Calculated properties

| crystal | symmetry | functional | hole mass (harmonic mean over directions) [m_e] | highest zone-centre vibration of the computed cell [cm⁻¹] |
|---|---|---|---|---|
| GaAlBi2O6 | #8 | DFT-LDA | 0.853 | 739.9 |